Simulation summary

Crystal & Symmetry & Method & Result \\
\hline
MnGaO3 & P63/mmc & DFT-PBEsol & theoretical density 5.543 g/cc; nearest-neighbor distance averaged over all atoms 1.952 Å; cell length a 3.199 Å; c lattice constant 11.68 Å; average nearest-neighbor distance at the 6-coordinate Mn site 2.061 Å \\
MoNb4Ta & Cmmm & DFT-r2SCAN & theoretical density 10.23 g/cc; nearest-neighbor distance averaged over all atoms 2.792 Å; cell length a 3.265 Å; lattice parameter b 13.91 Å; c lattice constant 4.636 Å; avg. distance from Nb to its 8 NNs 2.843 Å \\
BeZnTeSe & Pmc21 & DFT-r2SCAN & theoretical density 5.160 g/cc; nearest-neighbor distance averaged over all atoms 2.382 Å; cell length a 3.960 Å; lattice parameter b 6.919 Å; c lattice constant 6.600 Å; avg. distance from Te to its 4 NNs 2.523 Å \\
MgLa & Cmcm & DFT-r2SCAN & theoretical density 4.240 g/cc; nearest-neighbor distance averaged over all atoms 3.171 Å; cell length a 5.887 Å; lattice parameter b 12.22 Å; c lattice constant 3.555 Å; average nearest-neighbor distance at the 2-coordinate Mg site 2.943 Å \\
ScPdSi & P63/mmc & DFT-r2SCAN & theoretical density 6.030 g/cc; nearest-neighbor distance averaged over all atoms 2.613 Å; cell length a 4.260 Å; c lattice constant 6.290 Å; average nearest-neighbor distance at the 12-coordinate Sc site 2.919 Å \\
V2MoRh & Fm-3m & DFT-r2SCAN & theoretical density 9.027 g/cc; nearest-neighbor distance averaged over all atoms 2.619 Å; cell length a 6.049 Å; average nearest-neighbor distance at the 8-coordinate Rh site 2.619 Å \\
Cu3CsSe2 & P-3m1 & DFT-r2SCAN & theoretical density 4.490 g/cc; nearest-neighbor distance averaged over all atoms 2.513 Å; cell length a 5.322 Å; average nearest-neighbor distance at the 3-coordinate Se site 2.290 Å \\
GaInSc2N4 & P2/m & DFT-r2SCAN & theoretical density 6.112 g/cc; nearest-neighbor distance averaged over all atoms 2.218 Å; cell length a 5.405 Å; lattice parameter b 3.194 Å; c lattice constant 5.527 Å; conventional-cell β 109.8 ° \\